Simulation summary

single Ir adatom on α-cristobalite SiO2(101) with 4.9 F per nm², unreacted with the surface
functional: HSE06+D3(BJ)//r2SCAN+rVV10
remark: the same calculation in r2SCAN+rVV10 missed its lab check; an atom lies within the surface; rests on an intact structure that is metastable against reacting with the surface
adsorption energy relative to the isolated gas-phase atom (positive = exothermic): 0.57 eV

gaseous PdMe, name: methylpalladium
functional: CCSD(T)//ωB97X-D3(BJ)
remark: not checked against measurements
ionisation energy (vertical): 7.94 eV
AIE: 7.86 eV
VEA: 1.23 eV
EA (adiabatic): 1.26 eV
negative-ion vertical detachment energy: 1.24 eV